DFT results

crystal; system; theory; remark; reaction barrier, largest energy increase from a minimum to a saddle [eV]; ΔE‡ measured from the infinitely separated reactants [eV]; barrier of the reverse reaction, largest rise from a local minimum to a saddle point [eV]; overall energy barrier including desorption (largest rise from any state to a later one) [eV]
alpha-cristobalite SiO₂ (101) surface, single silanol coverage 4.9 /nm²; "reaction O-Cu(hfac)* + HCOOH → O-Cu(O2CH)* + Hhfac (co-reactant's ligand exchange; following O-H* + Cu(hfac)2 → O-Cu(hfac)* + Hhfac; the grafted Cu is bonded to one O of the surface), 1.63 nm² cell"; rev-vdW-DF2//r2SCAN+rVV10; "r2SCAN+rVV10 missed its lab check on barriers; a higher saddle may lie on the way; the saddle may be that of another motion"; 1.08; 0.09; 0.09; 1.81